r2SCAN gives Hf3V3C5N (space group P4/mmm) an average volume per atom of 10.9 A^3/atom.